formula & system & method & remark & charged-state formation energy (q = -1) [eV] \\
\hline
interstitial H in amorphous In-Ga-Zn oxide (In:Ga:Zn = 1:1:4) & mean over sites, Fermi level at the conduction band minimum, against ½H2 & HSE06 & a learned potential made the glass; not checked against measurements; some of its traps are shallow in r2SCAN, and may ionise in a larger cell & 0.57 \\